Calculated properties

Calculations on Al4GaN3As2 [P1, #1] with DFT (r2SCAN) yield a ΔE_mix vs. C2 Al5N3As2 and C2 Ga5N3As2 of 17.22 meV atom⁻¹.
Calculations on Hf3S5Se [Cm, #8] with PET-MAD-S 1.6+D3(BJ) (machine-learned potential) yield a V/N of 23 Å³ per atom.
Calculations on Al4In2PSb5 [Aem2, #39] with AM05 yield a theoretical bandgap energy of 0.7 eV.
Calculations on InGa2AlO6 (11-20) [R-3, #148] (5.2 Å film) with DFT (r2SCAN) yield an E_vac − E_CBM of 4.7 eV.
With r2SCAN+D3(BJ), we obtain for Rh substituting for Ga in InGaZnO4 [R3m] (1 in 4) a cell spin magnetic moment of 2 μ_B and a maximum atom-resolved spin moment of 1.256 μ_B.
With DFT (r2SCAN), we obtain for Mg5Ta3N8 [R-3m, #166] a DOS near EF (about ±0.4 eV) of 0.153 states/eV per atom.
With hybrid DFT (HSE06), we obtain for a Ga atom occupying a Cu lattice site in CuO [P42/mmc, #131] (1 in 16) a substitution energy E_sub of -2.1 eV.
With r2SCAN+rVV10, we obtain for Ti6CuNi [P4/mmm, #123] a V/N of 15 Å³ per atom.
Calculations on the (100) surface of RbCaF3 [P4/mbm] (12.5 Å film) with r2SCAN+D3(BJ)-ATM yield a surface energy per unit area of 0.7 J m-2.
With PET-OMat-S+D3(BJ) (machine-learned potential), we obtain for a Sr atom occupying a Ca lattice site in CaSO4 [I41/a, #88] (1 in 8) a substitution energy E_sub of -0.1 eV.
With BEEF-vdW, we obtain for NbMoSe4 [Pmma, #51] a ΔHf of -0.7 eV per atom.
With hybrid DFT (HSE06), we obtain for MgCd2Zn3S6 (10-10) [P31m, #157] (5.9 Å film) a theoretical bandgap energy of 3.6 eV.